At the rev-vdW-DF2 level, the SiF$_{4}$/TiSi$_{2}$(021) adsorption system (C49 phase, Si outermost layer, axes ordered a < c < b) (remark: this method missed its lab check) shows an adsorption energy (negative if bound) of -0.19 eV and a formation energy (against HF(g), SiH4(g) and H2(g)) of -5.34 eV.